Computed values

HSE12s predicts that a (10-10)-oriented hexagonal Ba2LaAg6 surface (space group No. 191) (d_slab = 14.4 Å) (remark: doubtful: it includes the strain energy of another functional's geometry) has a surface energy of 0.60 J/m².